Simulation summary

compound; theory; initial-state Ca-Br bond length for the ligand that is lost [angstrom]; total Wiberg-Mayer bond index to the leaving ligand; relaxed force constant of the bond that breaks [N/m]; sum of Bader atomic charges over the leaving ligand in the reactant [e]; De (frozen fragment geometries) [kJ/mol]
gas-phase reaction CaBr2 → CaBr + Br; PBE0-D3(BJ); 2.600; 0.40; 130; -0.80; 435